An O atom (bonded to 4 Hf at 2.17 to 2.25 Å; 4.8 Å into the amorphous HfO2 from the interface) in a stack of HfO2/GaAs(110) interface was studied in HSE06 (remark: one small model of the interface), where its ground-state intrinsic atomic orbital (IAO) charge on the oxygen atom equals -0.80 e. the aqueous cleavage of the Si-O bond of Si(OH)3-OSi(OH)3 (a cluster model of SiO2) by water (helped by acetic acid) (3 additional explicit water molecules, 1 M etchant, associative mechanism) was studied in ωB97M-V/SMD//B3LYP-D4 (remark: this method missed its lab check), where its relative Gibbs energy of the pre-reactive complex (25 °C, separated reactants as zero) equals 1.7 kJ/mol, its relative Gibbs free energy of TS1 (Si-O bond forming and 2 H transfers, 25 °C, separated reactants set to zero) equals 75.3 kJ/mol, its ΔG of the first intermediate (adduct) vs. separated reactants at 25 °C equals 67.3 kJ/mol, its Gibbs free energy change from the isolated reactants to the second transition state (involving 2 H transfers) at 25 °C equals 84.5 kJ/mol, its G_rel of intermediate 2 (adduct, 25 °C, reference: reactants at infinite separation) equals 68.0 kJ/mol and its Gibbs free energy of the product complex relative to the separated reactants at 25 °C equals 22.9 kJ/mol. Within r²SCAN with semicore states, an O atom (bonded to 3 In and 1 Zn at 2.08 to 2.47 Å) in a-In–Ga–Zn–O with cation ratio In:Ga:Zn = 2:2:1 (defect-free, melt-quenched sample 6) (remark: such values missed their lab check; a learned potential made the glass) is found to have a nuclear quadrupole coupling constant C_Q of ¹⁷O of 4.10 MHz. Within scalar-relativistic r²SCAN, an isolated neutral Cr–La atom pair (spin-polarized (unrestricted), lowest state found) is found to have a ⟨S²⟩ at 0.7 Å of 0.76, a ⟨S²⟩ at 0.8 Å of 0.76, a ⟨S²⟩ at 0.9 Å of 0.75, a ⟨S²⟩ at 1 Å of 0.75, a ⟨S²⟩ at 1.1 Å of 0.76 and a ⟨S²⟩ at 1.2 Å of 0.75. one added water molecule (whole or as two hydroxyls) in amorphous In-Ga oxide (In:Ga = 1:2) (at a site beside a void where it rests at charge 0 as two hydroxyls, with O bonded to In at 2.20 Å, In at 2.42 Å, In at 2.51 Å, and O bonded to Ga at 1.94 Å, Ga at 2.00 Å) was studied in r2SCAN (remark: a learned potential made the glass; not checked against measurements, and a related check on crystals missed; one site in one model), where its energy of two hydroxyls relative to the intact molecule equals -0.24 eV. An O atom (bonded to 3 Ga; 3.16 Å from the defect) at an O vacancy holding two H (charge +2; as one H on metal and a hydroxyl; the missing O was bonded to 2 In and 1 Zn; nearest metals In at 2.1 Å, Zn at 2.1 Å, In at 2.2 Å, Ga at 2.9 Å and Zn at 3.4 Å) in amorphous InGaZnO4 generated with a cooling rate of 3 K/ps was studied in LAK on r²SCAN geometries (remark: such values missed their lab check; a learned potential made the glass), where its nuclear quadrupole coupling constant C_Q of ¹⁷O equals 5.76 MHz. A Cl atom (in ClSi; bonded to Si, and to Hf of the surface) of reacted SiCl2 (split into ClSi (on Hf and O) and Cl (on Hf)) on hydroxylated monoclinic HfO2(-111), with 2.3 terminal OH and 2.3 bridging OH per nm² (coverage 0.76 per nm²) was studied in HSE06 ΔSCF on r²SCAN+rVV10 geometries (remark: not checked against measurements; other products may be lower), where its Cl 2p3/2 binding energy minus that of Cl bonded to Si in gaseous SiCl2 equals -1.83 eV. an isolated pair of neutral As and Ta atoms (lowest electronic state found, relative to the separate atoms) was studied in scalar-relativistic Hartree-Fock (remark: not checked against measurements; lacks spin-orbit coupling, which matters here), where its interaction potential at an internuclear distance of 1.6 Å equals 14.37 eV, its interaction potential at an internuclear distance of 1.8 Å equals 4.852 eV, its interaction potential at an internuclear distance of 2 Å equals 0.875 eV and its interaction potential at an internuclear distance of 2.2 Å equals -0.589 eV. Within LAK + Boltzmann transport with a constant mean free path, Ga3Pd2La (P6/mmm, #191) (relaxed using the r2SCAN functional) (remark: the same calculation in r2SCAN missed its lab check) is found to have a 295 K Hall concentration (unsigned, from the mean Hall coefficient) of 5.29 ×10²² cm⁻³ and a Hall mobility at 295 K divided by the mean free path in nm of 0.942 cm²/(V s). Within PBEsol ΔSCF on r²SCAN+rVV10 geometries, an N atom (in C9H24N3Zr; bonded to 2 C and Zr) of the adsorbed product of the step O-H* + Zr(NEtMe)4 → O-Zr(NEtMe)3* + HNEtMe on hydroxylated monoclinic ZrO2(-111), with 4.5 bridging OH per nm² (coverage 0.75 per nm²) (remark: its lab check passed, but had no case like this; the product may have lower forms) is found to have an EB(N 1s) (adsorbate-free surface E_vac = 0, calibrated to one experimental line) of 402.29 eV. Within HSE06, interstitial H in the near-interface region of the Al2O3/Al0.25Ga0.75N(0001) system (1.4 Å into the amorphous Al2O3 from interface 1, the Ga face, (0001), of Al0.25Ga0.75N against Al2O3, bonded to 1 H at charge +1, bonded to 1 Al + 1 Ga at charge -1) (remark: one site in one model; a metastable level; the defect moves or rebonds away from this site; its depth differs with its charge; this method missed its lab check; includes rebonding) is found to have a position of the vertical 0 → -1 level above the top of the valence band of Al0.25Ga0.75N of 4.31 eV, a reorganisation energy released in charge state -1 after vertical charge transition from 0 of 1.66 eV, a position of the vertical -1 → 0 level above the top of the valence band of Al0.25Ga0.75N of 0.26 eV, a reorganisation energy released in charge state 0 after vertical charge transition from -1 of 2.39 eV and a ΔQ (0/-1) of 5.7 amu^½ Å. The reaction C2H2(g) → C2H2* (addition to dangling bonds; one C atom bonds to the bare site) at a bare Si atom at a step's edge on otherwise H-terminated 4H-SiC(000-1) with bilayer steps (with an H-terminated Si neighbour, 2.62 nm² supercell) was studied in r²SCAN+rVV10, where its formed C-Si bond length in the final state (FS) equals 1.91 Å. The reaction O-H* + Hf(NMe2)4 → O-Hf(NMe2)3* + HNMe2 (Hf(NMe2)4 = tetrakis(dimethylamido)hafnium) at a full inhibitor layer of bis(dimethylamino)dimethylsilane (bound by SiMe2(NMe2)2 + H* → SiC4H12N* + C2H7N; 2.0 per nm²) on beta-Si3N4 (0001) with 6.0 OH and 6.0 NH groups per nm² (cell footprint 1.50 nm²) was studied in rev-vdW-DF2//r²SCAN+rVV10 (remark: not checked against measurements; a higher saddle may lie on the way; from a constrained structure, not a true saddle; the slab has a lower form), where its transition-state energy relative to the separated reactants equals 1.98 eV, its transition-state energy relative to the adsorbed state equals 2.52 eV and its ΔETS, inhibited minus uninhibited surface, each at its best site equals 2.85 eV. Within RPBE, epsilon-Ti2N (remark: not checked against measurements) is found to have a ballistic conductance per unit area across the (001) plane of 0.794 ×10¹⁵ S/m², a ballistic conductance per unit area across the (100) plane of 0.430 ×10¹⁵ S/m², a ballistic conductance per unit area across the (110) plane of 0.427 ×10¹⁵ S/m², a ballistic conductance per unit area across the (101) plane of 0.720 ×10¹⁵ S/m², a ballistic conductance per unit area across the (111) plane of 0.674 ×10¹⁵ S/m² and a ⟨G/A⟩ in the ballistic limit, averaged over all plane normals of 0.573 ×10¹⁵ S/m². Within PBEsol, polar orthorhombic (space group No. 29) Hf0.5Zr0.5O2 with Sn on 6.25% of cation sites and uncompensated V_O on 1.56% of the O sublattice (at zero stress, single quasirandom Hf15Zr15Sn2O63 supercell without domain walls, tensor axes: 1 long axis, 3 along P (P = 0 in fluorite)) (remark: not checked against measurements) is found to have a piezoelectric charge coefficient (d33) of -2.0 pm/V, a piezoelectric charge coefficient (d31) of -3.8 pm/V, a piezoelectric charge coefficient (d32) of -2.7 pm/V, a piezoelectric charge coefficient (d15) of -3.7 pm/V, a piezoelectric charge coefficient (d24) of 8.4 pm/V and an effective piezoelectric coefficient d33,f of a clamped film along c of -3.93 pm/V. wurtzite ZnO alloyed with Mg at 16.7% of the cation sites (film orientation (0001), -1% biaxial strain, Zn40Mg8O48 simulation cell, one quasi-random structure) was studied in r2SCAN (remark: the same calculation in r2SCAN+rVV10 missed its lab check), where its εxx^∞ (x ⊥ c) equals 3.92 and its electronic dielectric constant along [0001] equals 4.02.